Computed values

GaN, (Fe_{Ga}–S_{N}) defect complex, spin-5/2 defect with charge +1 in a roughly C_3v configuration by PBEsol on HSE06 geometries => spin population summed over all Fe atoms 3.74 electrons, spin population summed over all Ga atoms 0.18 electrons, spin population summed over all N atoms 0.93 electrons, spin population summed over all S atoms 0.15 electrons